| Formula | Space group | System | Functional | Remark | Impurity–vacancy binding energy (positive if attractive) [eV] |
|---|---|---|---|---|---|
| cubic ZrC | Fm-3m, #225 | Mn diffusing by the vacancy mechanism, replacing zirconium, with a zirconium-site vacancy as its partner | optB86b-vdW on r2SCAN geometries | not checked against measurements | 1.10 |
| ScAl | Pm-3m | Ru migration by the vacancy mechanism, starting from Ru on Sc's site and a vacancy of Sc, whose lowest pair has Ru moved to Al's site | PBEsol on r2SCAN geometries | not checked against measurements; may not be converged with the cell's size; the host rearranges differently round the pair and the lone vacancy | 0.23 |
| cubic RuSi | Pm-3m, #221 | Li diffusing by the vacancy mechanism, replacing ruthenium, with a ruthenium-site vacancy as its partner | optB86b-vdW on r2SCAN geometries | not checked against measurements | 0.10 |
| TaN | P-6m2 | Rh migration by the vacancy mechanism, on N's site, paired with a vacancy of N | r²SCAN | not checked against measurements | 1.16 |
| hexagonal Ti2AlC | P63/mmc, #194 | La diffusing by the vacancy mechanism, replacing aluminum, with an aluminum-site vacancy as its partner | optB86b-vdW on r2SCAN geometries | not checked against measurements | 0.30 |
| tetragonal MoSi2 | I4/mmm, #139 | Cd diffusing by the vacancy mechanism, replacing silicon, with a silicon-site vacancy as its partner | PBEsol on r2SCAN geometries | not checked against measurements; may not be converged with the cell's size | -0.06 |
| hexagonal Ti | P63/mmc, #194 | Os diffusing by the vacancy mechanism, replacing titanium, with a titanium-site vacancy as its partner | RPBE on r2SCAN geometries | not checked against measurements | 0.27 |
| cubic OsAl | Pm-3m, #221 | Ta diffusing by the vacancy mechanism, from substitutional Ta on the Os sublattice plus an Os vacancy, the most stable pair having Ta on an Al site | r²SCAN | not checked against measurements; the host rearranges differently round the pair and the lone vacancy | 1.04 |
| hexagonal MoC | P-6m2, #187 | Pd diffusing by the vacancy mechanism, replacing carbon, with a carbon-site vacancy as its partner | r²SCAN | not checked against measurements; the host rearranges differently round the pair and the lone vacancy | 0.73 |
| cubic HfN | Fm-3m, #225 | Ga diffusing by the vacancy mechanism, replacing hafnium, with a hafnium-site vacancy as its partner | r²SCAN | not checked against measurements | 0.25 |
| tetragonal IrO2 | P42/mnm, #136 | Ta diffusing by the vacancy mechanism, replacing iridium, with an iridium-site vacancy as its partner | RPBE on r2SCAN geometries | not checked against measurements | 1.04 |
| hexagonal NbSi2 | P6222, #180 | Ag diffusing by the vacancy mechanism, replacing silicon, with a silicon-site vacancy as its partner | RPBE on r2SCAN geometries | not checked against measurements | 0.22 |